* ScInI6 (space group R3): HSE06 theoretical electronic band gap 2.49 eV
* CsRuIr$_{2}$O$_{6}$ (space group Cmcm, orthorhombic): r2SCAN density ρ 6.85 g/cm³, energy relative to the most stable decomposition products 105 meV per atom, crystal binding energy relative to isolated atoms 4.86 eV atom⁻¹, Fermi-level density of states 0.39 per eV per atom
* NaCaP (space group F$\bar{4}$3m, cubic): r2SCAN shear modulus μ 26 GPa, Young's modulus E 65 GPa
* VFe$_{3}$B$_{4}$ (space group Pmm2, orthorhombic), (001) facet: r2SCAN surface energy σ 2.56 J/m^2